{"formula": "N interstitial defect near the interface between SiO2 and the underlying Si3N4", "case": "d = 5.9 Å from interface 1 into a-Si3N4, bonding: 3 Si (q = +1), 3 Si (q = -1)", "xc": "HISS", "remark": "one site in one model; the same calculation in HSE06 missed its lab check", "Fermi level above the amorphous Si3N4 VBM at which charge states 0 and -1 have equal formation energy [eV]": 1.96}
{"formula": "nitrogen vacancy near the Si3N4/GaN(1-100) interface", "case": "at a depth of 0.5 Å in the GaN from interface 2, with 3 Ga + 1 Si as nearest neighbors", "xc": "DFT-HSE06", "remark": "one site in one model; one charge is only metastable; this method missed its lab check", "Fermi level above the amorphous Si3N4 VBM at which charge states -1 and -3 have equal formation energy [eV]": 3.13, "energy from the -1/-3 transition level up to the amorphous Si3N4 CBM [eV]": 1.31, "defect transition level (-2/-3) above EV of GaN [eV]": 4.07, "EC − Et (-2/-3, GaN) [eV]": -0.86, "Fermi level above the amorphous Si3N4 VBM at which charge states -2 and -3 have equal formation energy [eV]": 3.06, "energy from the -2/-3 transition level up to the amorphous Si3N4 CBM [eV]": 1.39}